Simulation summary

## bare amorphous InGaZnO4, surface Zn atom (bonded to 3 O, and to O of the adsorbate; 1.8 Å below the adsorbate-free surface's top heavy atom) beside intact adsorbed dicobalt hexacarbonyl tert-butylacetylene, coverage 0.86 per nm²
HSE06 ΔSCF on r2SCAN+rVV10 geometries results
remark: its lab check passed, but had no case like this; one small patch, and a learned potential made the glass; its calibration, in a metal, may not carry over
core-level Zn 2p3/2 binding energy (from the vacuum level of the adsorbate-free surface, calibrated to one measured line): 1027.92 eV

## hydroxylated (0001) slab of wurtzite ZnO (bridging OH: 5.6 nm⁻²), surface Zn atom (bonded to 5 O; 1.2 Å below the adsorbate-free surface's top heavy atom; one of 2 alike) beside reacted EtSH (split into C2H5S (on Zn) and H (on O)), adsorbate coverage of 0.92 per nm²
PBEsol ΔSCF on r2SCAN+rVV10 geometries results
remark: its lab check passed, but had no case like this; the slab has an unscreened polarization field; the slab's own field lowers the top's lines by roughly 0.2 eV against the substrate's; its calibration, in a metal, may not carry over; other products may be lower
core-level Zn 2p3/2 binding energy (from the vacuum level of the adsorbate-free surface, calibrated to one measured line): 1024.21 eV